Simulation summary

DFT-r2SCAN gives Lu2Mn2FeGaSi4 (P4/mnc) a net magnetic moment of 0.00 μB per atom.
DFT-r2SCAN gives V2WO8 (No. 5) a density of 4.98 g/cm³, an energy above competing phases of 41 meV/atom and a cohesive energy of 6.01 eV/atom.
DFT-r2SCAN predicts that ZrTiO4 (No. 88) has a formation energy of -3.54 eV per atom. When ZrTiO4 (Pbcn) is measured, the formation enthalpy is -2024.1 kJ/mol, or -3.4964 eV/atom (298 K).
r2SCAN+U gives MnO2 (No. 205) a density of 4.46 g/cm³ and an energy above competing phases of 606 meV/atom. In the lab, MnO2 (polianite, P42/mnm) shows a density of 5.04 g/cm³.
r2SCAN+U predicts that Sr3CrO5 (No. 186) has a volume of 16.7 Å³ per atom.
r2SCANh predicts that CuAlSi2N4 (No. 82) has a net magnetic moment of 0.00 μB per atom.
r2SCAN+U predicts that Ra2MnCl6 (No. 148) has a formation energy of -2.44 eV per atom.
PBEsol+DMFT at 600 K with a fixed double counting predicts that FePd2Te2 (No. 72) (double counting: fixed, kelvin: 600) has a magnetic ions' share of the states at the poorer edge of the gap by DMFT, taken as 0 if there is no gap or a wide band sets it of 0.0 %.